DFT results

[G0W0@r²SCAN + r²SCAN relaxation energies] α-Al2O3, S incorporated on the O sublattice (S_O) (remark: an unsure finite-size correction; the host's gap may be too narrow; not converged with the cell's size; not checked against measurements): transition level above valence band (+4/+2) = 1.57 eV